First-principles data

compound & symmetry & system & functional & remark & result \\
\hline
CC(O)CCHO/Ir(100) & - & - & RPBE//rev-vdW-DF2 & the same calculation in rev-vdW-DF2 missed its lab check & formation energy (gas-phase references: CH$_{4}$, H$_{2}$O, H$_{2}$) 6.74 eV \\
SiMe3Cl adsorbed on GaN(0001), with H on three in four of the top Ga atoms & - & coverage 0.95 per nm², reacted: split into SiC3H9 (on H) and Cl (on Ga), 1 Si-Cl bond opened & HSE06-D3//r2SCAN+rVV10 & not checked against measurements; the slab has an unscreened polarization field; other products may be lower & adsorption energy of the reacted state relative to the gas-phase molecule (negative if exothermic) -1.46 eV \\
Al$_{3}$Sc & Pm-3m & chlorine atoms randomly occupying aluminum lattice sites, concentration 8% on the aluminum sublattice, 5.8 per 100 sites overall & r2SCAN on PBEsol geometries & many defects may have changed form on relaxing & approximate relative contribution of scandium to the PDOS at E$_{F}$ 65 %; approximate relative contribution of aluminum to the PDOS at E$_{F}$ 30 %; approximate relative contribution of chlorine to the PDOS at E$_{F}$ 5 % \\
clean (100) surface of Si$_{0.5}$Ge$_{0.5}$ with a p(2×2) arrangement of buckled dimers & - & one impact of a neutral 35 eV Ar atom, impact along the surface normal, aimed at 0.1 Å from the centre of the broadest gap between the top-lying atoms, b = 0.51 Å relative to Ge 2.9 Å below the top and b = 1.52 Å relative to Ge 4.3 Å below the top, slab at 0 K, depths from the host's highest atom, sign negative above it & r2SCAN molecular dynamics & one trajectory, not a mean & depth z of the projectile 1 fs into the simulation -2.12 Å; depth z of the projectile 6 fs into the simulation -1.47 Å; depth z of the projectile 11 fs into the simulation -0.82 Å; depth z of the projectile 16 fs into the simulation -0.17 Å; depth z of the projectile 21.2 fs into the simulation 0.48 Å; depth z of the projectile 26.8 fs into the simulation 1.12 Å \\
HfO$_{2}$ & - & knocked-on oxygen atom, baddeleyite-type monoclinic phase, a < b < c, β = 99°, 3 Hf neighbours, 192 atoms at 0 K, PKA launched ≈3° from [-100], at 59° to the closest bond vector, impact parameter 1.0 Å to the Hf atom 3.4 Å along the path, one run with a 42.8 eV PKA & r2SCAN molecular dynamics & the pseudopotentials are a few % off in the closest collision & potential energy relative to the perfect crystal at 311.99 fs 19.78 eV; potential energy relative to the perfect crystal at 469.48 fs 14.91 eV \\
low quartz SiO$_{2}$(10-10) with 7.6 vicinal silanols per square nanometre & - & etch step (*O)2SiF2 + HF(g) + NH3(g) → (*O)SiF3 + *OH + NH3(g) (HF breaking the Si-O back bond, with NH3 as the proton's relay; once the site has reacted with 1 HF), 1.31 nm² surface cell & RPBE//r2SCAN+rVV10 & not checked against measurements; a proton is already shared or passed in the adsorbed state & E$_{coads}$ (both molecules before reaction, negative when bound) -0.95 eV \\
low-k OSG hydrolysis in water with H$_{3}$PO$_{4}$ assisting (cluster Si(CH$_{3}$)(OH)$_{2}$-OH, Si-O bond broken) & - & 3 extra explicit H2O, [etchant] = 1 M, associative pathway & ωB97M-V/SMD//B3LYP-D4 & this method missed its lab check & activation free energy at 25 °C (largest rise from the reactants or any earlier minimum) 83.2 kJ mol⁻¹; log10 k (Eyring, per bond, k in s⁻¹, 25 °C, 1 M etchant) -1.8; log10 k$_{Eyring}$ (second order, per bond, k in L mol⁻¹ s⁻¹, dilute limit, 25 °C) -1.8 \\
polar orthorhombic (Pca21) ZrO2 with Y on 3.12% of the cation sites and H on 1.56% of the anion sites & - & stress-free, one quasi-random Zr31YO63H cell, lowest unconstrained path found for polarization reversal in 32 formula units & HSE06 on r2SCAN+rVV10 geometries & - & calculated E$_{g}$ (at the transition state) 5.65 eV \\
NiSi2 & - & open step along [11-2] on the (111) surface, fluorite structure, unreconstructed, terrace ending in a whole Si-Ni-Si layer, one layer high, from the vicinal (375) surface with terraces 9.5 Å wide, third lowest-energy edge termination in PBEsol at midway chemical potentials, whose least coordinated atom is Ni with 4 neighbours, with 1 fewer Si atom per period than the crystal and its terraces would have & r2SCAN+rVV10 on rescaled PBEsol geometries & this method missed its lab check & step energy per repeat unit at the midpoint of the pure-element chemical potential limits 1336 meV; step line energy at the midpoint of the chemical potential range bounded by the pure elements 203.0 meV/Å; E$_{step}$ per period (Ni-rich, μ_Ni = μ of pure Ni) 1065 meV; E$_{step}$ per period (Si-rich, μ_Si = μ of pure Si) 1608 meV \\
Si-H/NH-terminated β-Si$_{3}$N$_{4}$(0001) at 6.0 and 6.0 nm⁻² respectively & - & etch step (*N)2(*NH)SiH + HF(g) + NH3(g) → (*N)(*NH)SiHF + *NH + NH3(g) (HF breaking the Si-N back bond (to *N), with NH3 as the proton's relay), 1.50 nm² surface cell & HSE06-D3(BJ)//r2SCAN+rVV10 & r2SCAN+rVV10 missed its lab check on barriers & intrinsic activation barrier (referenced to the adsorbed reactants) 1.16 eV; energy of the transition state with respect to the infinitely separated reactants 0.07 eV; reverse barrier height measured from the adsorbed product state 0.33 eV \\
theta-Al$_{2}$O$_{3}$ & C2/m & migration of the gallium interstitial, path: the lowest for long-range travel along one line, charge +3 & HSE06 & not checked against measurements & diffusion energy barrier 0.66 eV \\
Zn_n cluster (n = 4) on a 4H-SiC(0001) slab with all top Si atoms singly H-terminated & - & lowest-lying isomer found, unreacted with the support & rev-vdW-DF2 & the same calculation in r2SCAN+rVV10 missed its lab check; a larger cell may hold a lower, longer shape & −E$_{form}$ per atom of the adsorbed cluster, relative to isolated adatoms (positive = stable) 0.15 eV; detachment energy of one atom to an isolated adatom 0.37 eV; ΔE per atom relative to bulk metal 0.86 eV; per-atom atomisation energy of the adsorbed cluster into gas-phase atoms, leaving the clean slab 0.25 eV; E_2 + E_2 − E$_{N}$ (adsorbed clusters, N the total number of atoms) 0.52 eV \\
rearranged fluorinated (0001) surface of hexagonal La$_{2}$O$_{3}$, with F, after O → 2 F exchange at 1.7 O per nm² & - & 1.20 nm² surface cell & r2SCAN+rVV10 & - & mean QTAIM (Bader) atomic charge in the starting surface, surface La subsequently bonded to 1 added F 2.20 e; mean atoms-in-molecules (AIM) Bader charge after the modification for surface La having 1 added F in its coordination shell 2.22 e; avg. length of intact La–F/La–O back bonds, before modification, surface La binding 1 added F 2.450 Å; mean back-bond length after the modification step for surface lanthanum bearing 1 added F (intact bonds to fluorine and oxygen only) 2.441 Å \\
As dangling bond, one As, one Ga and one In backbond, near the Al$_{2}$O$_{3}$/In$_{0.5}$Ga$_{0.5}$As(001) interface with As-terminated In$_{0.5}$Ga$_{0.5}$As & - & 1.4 Å into the In0.5Ga0.5As from interface 2, the lower As-terminated (001) face of In0.5Ga0.5As against Al2O3, total charge 0, reaction: among the atoms of As• + H2S, a step that forms As-S & RPBE & one path at one site in one model; the start was held apart, and is no minimum; not checked against measurements & energy change of the reaction (products minus reactants) -0.32 eV \\
amorphous Si2N2O with 1.7 NH2, 3.4 OH and 3.4 NH per nm² & - & O atom (in O2; bonded to O, and to Si of the surface) of reacted O3 (split into O2 (on Si) and H2NO (with NH2 from the slab, with no bond to the surface)), coverage 0.85 per nm² & r2SCAN ΔSCF on r2SCAN+rVV10 geometries & not checked against measurements; one small patch, and a learned potential made the glass; the surface is metastable, as it has a lower form; other products may be lower & O 1s binding energy minus that of O bonded to O in gaseous O$_{3}$ -3.72 eV; O 1s core-level shift in the initial-state approximation (referenced to O bonded to O in gas-phase O$_{3}$) -1.70 eV; O 1s binding-energy shift due to final-state effects (relative to O bonded to O in O$_{3}$ gas) -2.02 eV \\
bixbyite In2O3 & Ia-3 & C on O's site next to Ti on In's site, charge +2, spin 1/2, on the In site with 6 O at a mean 2.19 Å, about C1 symmetry, nucleus: In with 5 O at 2.16 to 2.20 Å and 1 C at 2.40 Å, 2.4 Å from the atom with the most spin & PBEsol on HSE06 geometries & - & NQCC of ¹¹⁵In 113 MHz; spin density integrated over the atom's Voronoi cell 0.041 electrons \\